At the transition-state theory on r2SCAN+rVV10 level, (cyclopentadienyl)tris(dimethylamido)hafnium adsorbed on a full inhibitor layer of hexafluoroacetylacetone (enol) (bound by Hhfac + NH2* → C5HO2F6* + NH3; 1.7 per nm²), less one molecule per cell, on amorphous Si3N4 with 4.3 NH2 and 4.3 NH per nm² (1.16 nm² cell, gas at 10 Pa) (remark: not checked against measurements; one patch of a glass that a learned potential made; the slab has a lower form; with estimated vibrations) shows a log10(θ) at adsorption-desorption equilibrium for the intact molecule, 250 °C, reactions ignored of -4.9.

At the transition-state theory on HSE06-D3(BJ)//r2SCAN+rVV10 level, HfI4 adsorbed on a full inhibitor layer of butylphosphonic acid (bound by BuPO3H2 + OH* → PC4H10O3* + H2O; 3.4 per nm²), less one molecule per cell, on amorphous SiO2 with 4.1 OH per nm² (1.45 nm² cell, gas at 10 Pa) (remark: not checked against measurements; one patch of a glass that a learned potential made; the slab has a lower form; with estimated vibrations) shows a log10(θ) at adsorption-desorption equilibrium for the intact molecule, 250 °C, reactions ignored of 0.0.